Simulation summary

Calculations on a two-dimensional structure of InSbSe2Te (parallel bilayer, Te-on-In stacking) with RPBE+D3 (remark: doubtful) yield an ionization potential of 5.55 eV.
Calculations on a two-dimensional structure of WSeTe (parallel bilayer, Te-on-W stacking) with HSE (remark: doubtful) yield an ionization potential of 5.64 eV.
Calculations on a two-dimensional structure of MgCl2 (parallel bilayer, Cl-on-Mg stacking) with r²SCAN+D4 yield an ionization potential of 8.59 eV.
With PBE+D3(BJ), we obtain for a two-dimensional structure of GaSe (two monolayers stacked with a 180° twist, selenium above selenium) an ionization potential of 5.60 eV.
With HSE06@PBE, we obtain for a sheet of Sb2Se2Te (two layers, parallel, Se over Te) (remark: doubtful) an ionization potential of 4.52 eV.
Calculations on a two-dimensional structure of Bi2S3 (two stacked monolayers, same orientation, sulfur above deeper-lying sulfur) with DFT-LDA yield an ionization potential of 6.35 eV.
With rev-vdW-DF2, we obtain for a two-dimensional structure of SnSe2 (two monolayers stacked with a 180° twist, selenium above selenium) an ionization potential of 6.11 eV.
Calculations on a two-dimensional structure of ZrSSe (double layer, interlayer rotation 180°, S at the Se top site) with DFT-LDA (remark: doubtful) yield an ionization potential of 5.95 eV.
With r²SCAN+rVV10, we obtain for a two-dimensional structure of BiSbSeTe2 (parallel bilayer, Te-on-Sb stacking) (remark: doubtful) an ionization potential of 5.01 eV.
Calculations on a two-dimensional structure of Tl2O (parallel bilayer, Tl-on-Tl stacking) with r²SCAN yield an ionization potential of 4.83 eV.
Calculations on a two-dimensional structure of Bi2Te3 with HSE06@PBE yield an ionization potential of 5.60 eV.
With PBE+D4, we obtain for a two-dimensional structure of Bi2SSe2 an ionization potential of 5.97 eV.
With HSE06+D3(BJ), we obtain for a two-dimensional structure of SnS2 (double layer, interlayer rotation 180°, S at the Sn top site) an ionization potential of 7.31 eV.
With r²SCAN+D3(BJ), we obtain for a two-dimensional structure of MgI2 (two stacked monolayers, same orientation, iodine above deeper-lying iodine) an ionization potential of 6.66 eV.
With HSE, we obtain for a two-dimensional structure of GeBiSbSe4 (remark: doubtful) an ionization potential of 5.19 eV.
Calculations on a two-dimensional structure of Bi2Se2Te (parallel bilayer, Se-on-Te stacking) with r²SCAN yield an ionization potential of 5.82 eV.
Calculations on a sheet of WS2 with r²SCAN yield an ionization potential of 5.88 eV.
With PBE+D3, we obtain for a two-dimensional structure of AsSbSe2Te (remark: doubtful) an ionization potential of 5.26 eV.
With PBE+D3(BJ), we obtain for a two-dimensional structure of ordered InSe0.5S0.5 (remark: doubtful) an ionization potential of 6.29 eV.
With MS2, we obtain for a two-dimensional structure of GeSb2S4 (remark: doubtful) an ionization potential of 5.14 eV.
Calculations on a two-dimensional structure of MoTe2 with r²SCAN+rVV10 yield an ionization potential of 5.01 eV.
With r²SCAN+D3(BJ), we obtain for a two-dimensional structure of Bi2SeTe2 (parallel bilayer, Te-on-Te stacking) (remark: doubtful) an ionization potential of 5.96 eV.
Calculations on a two-dimensional structure of WSTe (180°-twisted bilayer with S in the hollow position) with PBE+D3(BJ) (remark: doubtful) yield an ionization potential of 3.22 eV.
With GGA-PBE, we obtain for a two-dimensional structure of WSSe (180°-twisted bilayer with S in the hollow position) (remark: doubtful) an ionization potential of 4.27 eV.